Formula & System & Theory & Remark & Change in transition-state energy from the clean surface, with both energies relative to the gas [eV] \\
\hline
RhCl(CO)$_2$* → RhCl(CO)* + CO* on Rh(111) precovered with 6.0 Cl atoms/nm² & surface cell area 1.01 nm² & RPBE//rev-vdW-DF2 & - & 1.71 \\
the reaction MoO2Br2* + H* → MoO2Br* + HBr* on Mo(110) precovered with 10.7 H per nm² & 1.12 nm² cell & RPBE//rev-vdW-DF2 & only an estimate, as no saddle converged; the clean surface's value is doubtful & 1.41 \\
reaction Ir(EtCp)(cod)* → Ir(cyclo[CCH2CH2CHCHCH2CH2CH])(EtCp)* + H* on Ir(111) precovered with 1.2 (EtCp) per nm² & 1.61 nm² cell, cod: 1,5-cyclooctadiene & rev-vdW-DF2 & this method missed its lab check on clean surfaces' barriers; it binds differently on the clean surface & 0.17 \\
reaction H2* → 2 H* on Si-terminated CoSi2(111) precovered with 8.1 Cl per nm² & surface cell area 1.12 nm² & optB88-vdW//rev-vdW-DF2 & the same calculation in rev-vdW-DF2 missed its lab check on clean surfaces' barriers; the surface itself rearranges; the clean surface was searched harder than the layer; DFT didn't follow the whole path; the clean surface's value is doubtful & 0.43 \\
reaction AlH(CH3)2* → AlH(CH3)* + CH3* on Al/Ni-terminated NiAl(110) precovered with 8.5 CO per nm² & surface cell area 0.94 nm² & RPBE//rev-vdW-DF2 & it binds differently on the clean surface & 1.85 \\
reaction Ru(cymene)(tmm)* + O* → Ru(cymene)* + CH2C(CH2)CH2O* on Ru(0001) precovered with 7.5 O per nm² & 1.59 nm² cell, cymene: p-cymene, tmm: trimethylenemethane & optB88-vdW//rev-vdW-DF2 & the same calculation in rev-vdW-DF2 missed its lab check on clean surfaces' barriers; the clean surface's value is doubtful; only an estimate, as no saddle converged; the clean surface's cell may differ in width & 0.39 \\
reaction AlH3(N(CH3)3)* → AlH2(N(CH3)3)* + H* on Al-terminated θ-CuAl2(001) precovered with 1.1 dmap per nm² & 1.83 nm² cell, dmap: 1-dimethylamino-2-propoxide & rev-vdW-DF2 & this method missed its lab check on clean surfaces' barriers; the surface itself rearranges; the clean surface's cell may differ in width & 0.04 \\
MoO$_2$Cl$_2$(ads) → MoOCl$_2$(ads) + O(ads) on tetragonal MoSi$_2$(112) (Si termination, Si precoverage 16.9 nm⁻²) & surface cell area 1.24 nm² & optB88-vdW//rev-vdW-DF2 & the same calculation in rev-vdW-DF2 missed its lab check on clean surfaces' barriers; the layer has a lower arrangement that the search missed; the saddle has no imaginary mode on a rigid slab; the surface itself rearranges; counts from the reactant's rearranged layer; the top may be too high, as its layer is in a higher form than the reactant's; the clean surface was searched harder than the layer; the saddle is mainly another motion than the bond's breaking; further bonds break past the saddle & 0.32 \\
reaction CO* → C* + O* on Si-terminated C54-TiSi2(111) precovered with 13.2 Si per nm² & surface cell area 1.36 nm² & RPBE//rev-vdW-DF2 & the surface itself rearranges; the search may have missed a lower arrangement of the layer; the clean surface's value is doubtful & -0.14 \\
dissociation of adsorbed SiH$_3$N(CH$_3$)$_2$ into adsorbed SiH$_2$N(CH$_3$)$_2$ and H on Ni/Si-terminated NiSi(111) at a preadsorbed Si coverage of 2.6 nm⁻² & surface cell area 1.16 nm² & rev-vdW-DF2 & this method missed its lab check on clean surfaces' barriers; the saddle is mainly another motion than the bond's breaking; the clean surface's value is doubtful; it binds differently on the clean surface & 0.63 \\